First-principles data

PET-MAD-S 1.6 (machine-learned potential) gives substitutional tin on the germanium site (9-fold site) in hexagonal ScNi6Ge4 in P-6m2 (1-in-12 replacement) a substitutional energy of 1.1 eV.